Task: estimate the r2SCAN result for a Ga atom (bonded to 5 O; 3.08 Å from the defect) at interstitial H (charge +1; as a hydroxyl; nearest metals Ga at 2.4 Å, Zn at 2.5 Å, Ga at 2.8 Å, Zn at 2.9 Å and Ga at 3.1 Å) in amorphous In-Ga-Zn-O (In:Ga:Zn = 3:2:1) (remark: such values missed their lab check; a learned potential made the glass).
Answer: ⁷¹Ga quadrupole coupling constant (C_Q) 5.6 MHz and asymmetry parameter of the nuclear quadrupole interaction 0.71

Q: What does HSE06 give for a nearest-neighbor N_i–Sn_Hf pair in monoclinic HfO2 in P2_1/c (ground-state configuration in each charge state) (remark: not checked against measurements)?
A: The lowest diagonal component of the elastic dipole tensor in its principal axes, for charge state -1 and a Fermi level at the valence band edge (positive if it swells the crystal) is -0.7 eV, the second-largest principal value of the elastic dipole tensor Pij at q = -1 with the Fermi level at the valence band edge (positive sign for expansion) is 6.8 eV and the largest principal elastic dipole component, q = -1, Fermi level referenced to and set at the VBM (positive sign for lattice dilation) is 10.7 eV.

Task: estimate the HSE06 result for a nearest-neighbor V_N–Be_B pair in hexagonal BN (at the measured lattice, charge -1, spin 1/2, about C2v symmetry, nucleus: Be with 2 N at 1.58 Å, part of the defect, 2.23 Å from the atom with the most spin).
Answer: smallest-magnitude principal ⁹Be hyperfine value -0.65 MHz, ⁹Be hyperfine tensor principal value intermediate in absolute size 1.17 MHz and largest-magnitude principal ⁹Be hyperfine value 1.97 MHz

Task: estimate the B2GP-PLYP-D3(BJ)//ωB97X-D3(BJ) result for gaseous Mo(C2Me2)(CO)5 (name: (2-butyne)pentacarbonylmolybdenum) (remark: not checked against measurements).
Answer: ionization energy without geometry relaxation 7.70 eV, adiabatic IE 7.36 eV, adiabatic electron affinity (optimised anion fragmented but still loosely held together) 0.87 eV and anion VDE (anion is a weakly bound complex of fragments) 1.78 eV